compound & space group & method & remark & E_mix (ref. Cu2NiSn and Cu2NiIn, both P4/nmm) [meV atom⁻¹] \\
\hline
Cu4Ni2InSn & Imma & PBEsol & doubtful: the cell and its end members may not have kept one structure & -0.742 \\